Calculated properties

According to revTPSS, the (110) surface of Ag4WO4 in I4/mmm (9.9 Å film) has an IP of 4.74 eV.
According to PBE+D3(BJ), an atomically thin sheet of Sb₂Te₃ has an IP of 4.92 eV.
According to r2SCAN, the (11-20) surface of CdHgZn2S4 in P3m1 (5.9 Å film) has an IP of 6.22 eV.
According to PBE, the (110) facet of aluminum scandium gallium nitride (AlScGaN₃) in I4mm (6.5 Å film) has an IP of 4.11 eV.
At the HSE06@PBE level, the (112̄0) facet of bismuth yttrium oxide (BiYO₃) in P3m1 (3.8 Å film) shows an IP of 6.46 eV.
According to HSEsol, the (110) facet of chalcopyrite GaCuS₂ (7.5 Å film) has an IP of 6.21 eV.
According to PBEsol+D3(BJ), the (110) facet of chalcopyrite InAgS₂ (8.2 Å film) has an IP of 5.88 eV.
According to PBE, a (110)-oriented film of zinc sulfide (ZnS) (about 10 Å thick) has an IP of 6.00 eV.
At the PBE level, the (112̄0) facet of cadmium zinc oxide (CdZn₂O₃) in P3m1 (10.1 Å film) shows an IP of 5.74 eV.
At the r2SCAN level, the (110) facet of ZrGeTe₄ in Cmc2₁ (7.7 Å film) shows an IP of 4.90 eV.
According to PBEsol, the (010) facet of AlGa₂P₂As in Cm (7.8 Å film) has an IP of 5.36 eV.
According to r2SCAN, the (010) facet of TiO₂-II (11.2 Å film) has an IP of 7.43 eV. Experiment gives TiO2 (phase not stated) an ionisation energy of 7.3 eV.
At the optB88-vdW level, the (112̄0) facet of yttrium aluminum oxide (YAlO₃) in R3̄c (5.3 Å film) shows an IP of 6.50 eV.
At the PBE+D3(BJ) level, an atomically thin sheet of tin platinum selenide (SnPtSe₄) in C2/m (2 layers) shows an IP of 5.33 eV.
At the revPBE level, an atomically thin sheet of Ga₆Se₃Te₂S (remark: doubtful) shows an IP of 5.47 eV.
According to PBE, the (112̄0) facet of mercury zinc telluride (HgZnTe₂) in R3m (6.6 Å film) has an IP of 4.96 eV.